{"compound": "Rh in the Mo Σ17 (530)[001] symmetric tilt GB (bcc)", "system": "one solute atom per 0.87 nm²", "method": "r2SCAN", "remark": "only its sign was checked against measurements", "solute-induced change in the work of separation per solute atom in the Rice-Wang model, lowest-energy site on either fracture surface (negative = embrittling) [eV]": -0.12, "change in the Griffith work of interfacial separation due to the solute (most stable site on either fracture surface) [J m-2]": -0.02}
{"compound": "interstitial B at the NiAl(110)/N-terminated wurtzite AlN(0001̄) coincidence interface", "system": "one solute atom per 0.93 nm², matched at 8:11 surface cells, rotated by 12.4°, AlN strained by 3.7% and -2.7%", "method": "r2SCAN", "remark": "this method missed its lab check; an idealized interface, with no sites tried inside the AlN; the fracture surfaces are metastable; the conductor would break within itself first; includes a transfer of charge that parted faces wouldn't have", "change in Griffith work of interfacial separation per solute atom (Rice-Wang, negative if embrittling), solute on the AlN fracture surface [eV]": -4.02, "areal change in work of separation caused by the solute (negative if embrittling), solute on the AlN fracture surface [J m-2]": -0.69}